Calculated properties

Task: estimate the r2SCAN result for Ga$_5$La$_2$Rh$_3$ in Ibam.
Answer: unscreened Drude plasma energy 2.52 eV, minimum principal-axis bare plasma energy ħω_p,min 2.17 eV, lowest plasmon energy 13.62 eV, Q$_{LSP}$ (−ε′/ε″) at 633 nm 0.06, solar absorptance α$_s$ (opaque) 45 % and visible transmittance T$_{vis}$ at a film thickness of 10 nm 31 %

Q: What does r2SCAN give for Ir$_2$LaZn$_4$ in P4$_2$/mnm?
A: The unscreened Drude plasma energy is 4.58 eV, the minimum principal-axis bare plasma energy ħω_p,min is 4.20 eV, the lowest plasmon energy is 12.38 eV, the solar absorptance α$_s$ (opaque) is 40 %, the visible transmittance T$_{vis}$ at a film thickness of 10 nm is 19 % and the spectral width of the hyperbolic regime is 0.00 eV.

Q: What does r2SCAN give for Sc2Co3Si in R-3m?
A: The unscreened Drude plasma energy is 3.60 eV, the minimum principal-axis bare plasma energy ħω_p,min is 3.03 eV, the lowest plasmon energy is 16.51 eV, the Q$_{LSP}$ (−ε′/ε″) at 633 nm is 0.28, the solar absorptance α$_s$ (opaque) is 40 % and the visible transmittance T$_{vis}$ at a film thickness of 10 nm is 26 %.

Task: estimate the r2SCAN result for Al$_2$CuIr$_2$MnTi$_2$ in P-4m2.
Answer: unscreened Drude plasma energy 3.23 eV, minimum principal-axis bare plasma energy ħω_p,min 3.14 eV, lowest plasmon energy 19.36 eV, solar absorptance α$_s$ (opaque) 49 %, visible transmittance T$_{vis}$ at a film thickness of 10 nm 17 % and spectral width of the hyperbolic regime 0.00 eV

Task: estimate the r²SCAN+rVV10 result for BiHfSe in P3m1.
Answer: unscreened Drude plasma energy 3.93 eV, minimum principal-axis bare plasma energy ħω_p,min 0.82 eV, lowest plasmon energy 17.13 eV, threshold photon energy ħω_ib for interband absorption 0.72 eV, solar absorptance α$_s$ (opaque) 47 % and visible transmittance T$_{vis}$ at a film thickness of 10 nm 34 %

Task: estimate the r2SCAN result for C$_2$In$_3$Y$_9$ in P-3m1.
Answer: unscreened Drude plasma energy 1.95 eV, minimum principal-axis bare plasma energy ħω_p,min 1.51 eV, lowest plasmon energy 13.15 eV, solar absorptance α$_s$ (opaque) 53 %, visible transmittance T$_{vis}$ at a film thickness of 10 nm 31 % and spectral width of the hyperbolic regime 0.00 eV

Task: estimate the r2SCAN result for AgBRh$_2$ in R-3m.
Answer: unscreened Drude plasma energy 6.36 eV, minimum principal-axis bare plasma energy ħω_p,min 5.88 eV, lowest plasmon energy 12.21 eV, Q$_{LSP}$ (−ε′/ε″) at 633 nm 0.41, solar absorptance α$_s$ (opaque) 34 % and visible transmittance T$_{vis}$ at a film thickness of 10 nm 31 %

Task: estimate the r2SCAN result for In$_5$LaNi in P4/mmm.
Answer: unscreened Drude plasma energy 5.10 eV, minimum principal-axis bare plasma energy ħω_p,min 4.41 eV, lowest plasmon energy 12.16 eV, Q$_{LSP}$ (−ε′/ε″) at 633 nm 0.31, solar absorptance α$_s$ (opaque) 34 % and visible transmittance T$_{vis}$ at a film thickness of 10 nm 17 %

Q: What does r2SCAN give for Co$_3$Ir in Pm-3m?
A: The unscreened Drude plasma energy is 6.85 eV, the lowest plasmon energy is 21.93 eV, the Q$_{LSP}$ (−ε′/ε″) at 633 nm is 0.26, the solar absorptance α$_s$ (opaque) is 31 %, the visible transmittance T$_{vis}$ at a film thickness of 10 nm is 15 % and the mean imaginary part of the interband dielectric function from 800 to 2500 nm is 36.

Task: estimate the r²SCAN+rVV10 result for AsLa$_2$Pd in Cmcm.
Answer: unscreened Drude plasma energy 3.01 eV, minimum principal-axis bare plasma energy ħω_p,min 1.18 eV, lowest plasmon energy 10.88 eV, solar absorptance α$_s$ (opaque) 56 %, visible transmittance T$_{vis}$ at a film thickness of 10 nm 38 % and spectral width of the hyperbolic regime 0.00 eV

Q: What does r2SCAN give for Ag$_2$PdZn in P4/mmm?
A: The unscreened Drude plasma energy is 6.18 eV, the minimum principal-axis bare plasma energy ħω_p,min is 4.78 eV, the Q$_{LSP}$ (−ε′/ε″) at 633 nm is 0.72, the solar absorptance α$_s$ (opaque) is 31 %, the visible transmittance T$_{vis}$ at a film thickness of 10 nm is 32 % and the spectral width of the hyperbolic regime is 0.00 eV.

Q: What does r2SCAN give for Ag$_3$In$_2$Mg$_4$ in C2/m?
A: The unscreened Drude plasma energy is 6.69 eV, the minimum principal-axis bare plasma energy ħω_p,min is 6.38 eV, the lowest plasmon energy is 10.22 eV, the Q$_{LSP}$ (−ε′/ε″) at 633 nm is 1.3, the solar absorptance α$_s$ (opaque) is 19 % and the visible transmittance T$_{vis}$ at a film thickness of 10 nm is 20 %.